alpha-Al2O3, C_Al; r²SCAN (remark: this charge state isn't settled); C–O nearest-neighbour bond length for charge -1 1.50 Å; off-center displacement of C (charge state -1) 1.43 Å